DFT results

GaP doped with Mg to 1×10¹³ cm⁻³ at a strain of +0.42% by effective-mass theory with HSE06 parameters and dopant level → dopant ionisation energy 45.4 meV
+0.45%-strained Si with [Ga] = 4 × 10¹⁴ cm⁻³ by VASP (PBEsol) → dopant ionisation energy 41.0 meV, square root of the mean-square radius 2.61 nm